Calculated properties

Q: What does r²SCAN on HSE06 geometries give for Fe on Si's site in α-quartz SiO2 [P3221] (charge +1, spin 3/2, about C2 symmetry, nucleus: O with 1 Fe at 1.69 Å and 1 Si at 1.69 Å, 1.69 Å from the atom with the most spin, mean of 2 alike) (remark: in a test radical the isotropic part was over 25% off the all-electron value)?
A: The isotropic hyperfine parameter a for ¹⁷O is -13.5 MHz and the ¹⁷O anisotropic hfi parameter (A∥ − a)/2 is 7.17 MHz.

Task: estimate the DD-PBE0 on HSE06 geometries result for Ti$_{Hf}$ in monoclinic HfO$_{2}$ [P2$_{1}$/c] (charge -1, spin 1/2, about C1 symmetry, nucleus: O with 2 Hf at 2.00 to 2.09 Å and 1 Ti at 2.05 Å, 2.05 Å from the atom with the most spin).
Answer: isotropic hyperfine parameter a for ¹⁷O 4.26 MHz, ¹⁷O anisotropic hfi parameter (A∥ − a)/2 -2.16 MHz, ¹⁷O nuclear quadrupole coupling e²Qq/h 0.91 MHz and net unpaired spin inside the atomic Voronoi polyhedron 0.018 electrons